Simulation summary

formula, symmetry, system, theory, remark, result, measured
HgBe4S5, I-4m2, -, r²SCAN+D4, -, mean electronic dielectric constant ε_∞ 5.658; zero-frequency electronic refractive index (directional average) 2.379; signed birefringence (n_ε − n_ω) 0.056, -
ordered KTa0.5Nb0.5O3, R3, -, DFT-r2SCAN, -, mean electronic dielectric constant ε_∞ 3.474; zero-frequency electronic refractive index (directional average) 1.864; signed birefringence (n_ε − n_ω) -0.287, "KTa0.5Nb0.5O3 (alloy): refractive index = 2.275 (film, at 488 nm)"
MgCd3S4, P-43m, -, r²SCAN+D3(BJ)-ATM, -, mean electronic dielectric constant ε_∞ 4.946; zero-frequency electronic refractive index (directional average) 2.224; signed birefringence (n_ε − n_ω) 0.000, -
Ag2TlInI4, P2/m, at the lattice parameters of Na2TlInI4, GAM, -, mean electronic dielectric constant ε_∞ 6.004; zero-frequency electronic refractive index (directional average) 2.450, -
KYSTe, R3m, -, EV93, -, mean electronic dielectric constant ε_∞ 5.483; zero-frequency electronic refractive index (directional average) 2.341; signed birefringence (n_ε − n_ω) -0.419, -
ordered Zn2Sn0.5Si0.5O4, I-4, -, DFT-PBEsol, -, mean electronic dielectric constant ε_∞ 4.047; zero-frequency electronic refractive index (directional average) 2.012, -
ordered Cd0.25Hg0.25Zn0.5S, R3m, -, DFT-PBEsol, doubtful, mean electronic dielectric constant ε_∞ 7.413; zero-frequency electronic refractive index (directional average) 2.723, -
ordered In0.2Al0.8Sb, Imm2, "(001) biaxial strain, ε_∥ = +3%, ε_⊥ = 0", DFT-PBEsol, doubtful, mean electronic dielectric constant ε_∞ 13.88; zero-frequency electronic refractive index (directional average) 3.725, -
BaCa2Ta2O8, R3m, -, DFT-r2SCAN, -, mean electronic dielectric constant ε_∞ 3.436; zero-frequency electronic refractive index (directional average) 1.854; signed birefringence (n_ε − n_ω) 0.056, -
NaLuPo2, R-3m, -, DFT-r2SCAN, -, mean electronic dielectric constant ε_∞ 7.728; zero-frequency electronic refractive index (directional average) 2.780, -
trirutile ZnTa2O6, -, -, AM05, -, mean electronic dielectric constant ε_∞ 5.660; zero-frequency electronic refractive index (directional average) 2.379; signed birefringence (n_ε − n_ω) 0.083, -
K2LiSb, R3m, -, DFT-PBEsol, doubtful, mean electronic dielectric constant ε_∞ 7.386; zero-frequency electronic refractive index (directional average) 2.718, -